| Crystal | Case | Functional | Remark | Result |
|---|---|---|---|---|
| Si(100)-(2×1) with one OH and one H on each dimer (OH all on the same side of the row) and adsorbed ZrCl$_{4}$ | molecularly adsorbed at 0.85 per nm² | rev-vdW-DF2//r²SCAN+rVV10 | not checked against measurements | energy of adsorption, negative when adsorption is favorable -1.06 eV |
| TiF4 adsorbed on Si-terminated C54-TiSi2(111) precovered with 17.6 Ti per nm² | 1.36 nm² cell | rev-vdW-DF2 | this method missed its lab check on clean surfaces; the program warned about an electronic state | E$_{ad}$ (negative = bound) -4.59 eV |
| AlEt3 adsorbed on hydroxylated α-Al2O3(0001), with 15.3 bridging OH per nm² | coverage 0.73 per nm², intact | HSE06-D3//r²SCAN+rVV10 | not checked against measurements; counts from the monomer, though the vapour can be largely dimers | energy of adsorption, negative when adsorption is favorable -1.90 eV |
| Al(CH$_{3}$)ClF on Al-terminated Al$_{3}$Ti(110) | - | rev-vdW-DF2 | this method missed its lab check | E$_{ad}$ (negative = bound) -1.80 eV; formation energy E$_{f}$ with respect to solid aluminum and gaseous CH$_{4}$, HCl, HF and H$_{2}$ -3.60 eV |
| Al(CH$_{3}$)$_{2}$I/Cu(111) | - | rev-vdW-DF2 | this method missed its lab check | E$_{ad}$ (negative = bound) -1.64 eV; energy of formation from Al(s), CH$_{4}$(g), HI(g) and H$_{2}$(g) -1.38 eV |
| CH$_{3}$NH$_{2}$/ScSi(010) (Sc/Si-terminated, axis convention c < a < b) | - | RPBE//rev-vdW-DF2 | the same calculation in rev-vdW-DF2 missed its lab check; the program warned about an electronic state | E$_{ad}$ (negative = bound) -0.66 eV; energy of formation from CH$_{4}$(g), NH$_{3}$(g) and H$_{2}$(g) 0.50 eV |
| Co(CO)$_{4}$ on Co/Si-terminated CoSi$_{2}$(110) | - | optB88-vdW//rev-vdW-DF2 | the same calculation in rev-vdW-DF2 missed its lab check; a pose with a barely broken bond is lower; some starts fell apart, so it may be short-lived | E$_{ad}$ (negative = bound) -1.77 eV; energy of formation from Co(s), CH$_{4}$(g), H$_{2}$O(g) and H$_{2}$(g) 6.45 eV |
| BH2F adsorbed on Rh(111) | - | optB88-vdW//rev-vdW-DF2 | the same calculation in rev-vdW-DF2 missed its lab check; some starts fell apart, so it may be short-lived | E$_{ad}$ (negative = bound) -0.14 eV; energy of formation from BH$_{3}$(g), HF(g) and H$_{2}$(g) -1.60 eV |